Calculations on cobalt on the titanium site (Co(Ti)) in tetragonal strontium titanium trioxide (space group I4/mcm, no. 140) (charge -1, spin 2, about C1 symmetry, nucleus: O with 1 Ti at 1.87 Å, 1 Co at 2.02 Å and 2 Sr at 2.66 to 2.67 Å, 2.02 Å from the atom with the most spin) with DD-PBE0 on HSE06 geometries (remark: the ground state is unsure; some of the distortion may be the host's own) yield an isotropic ¹⁷O hyperfine coupling a of -14.2 MHz, an axial ¹⁷O hyperfine coupling b (A∥ = a + 2b) of -2.52 MHz, a quadrupole coupling eQVzz/h of ¹⁷O of -1.73 MHz and a net spin on the atom (in its Voronoi cell) of 0.111 electrons.